ThRh₂Sn (space group I4/mmm, no. 139), no spin; r2SCAN; enthalpy of formation -0.70 eV per atom
orthorhombic I (space group Cmce); r²SCAN+D3; density ρ 5.06 g/cm^3; energy relative to competing phases 0 meV per atom; vs measured: density 4.92 g/cm³ (293 K)